First-principles data

When the neutral point defect Pt_{Ni} (site 3 of 4) in Fe6CoPtNi4 (Cm) (36-atom cell) is calculated with GGA-PBEsol, the mean density of states in a window of roughly ±0.4 eV centred on EF is 0.991 states/eV per atom, the spin polarization near EF is -16.43 %, the net spin magnetization integrated over the cell is 58.5 μ_B and the largest atomic spin magnetic moment is 2.643 μ_B.